DFT results

Q: What does r2SCAN+rVV10 give for tetragonal Cu3In2Ga3P2S6(001) surface (P-4m2) (remark: may be polar)?
A: The specific surface energy is 1.5 J/m2.